crystal & symmetry & theory & theoretical minimum direct band gap [eV] \\
\hline
strontium calcium selenide Sr$_{2}$CaSe$_{3}$ & P-3m1 & evGW0@r2SCAN & 4.805 \\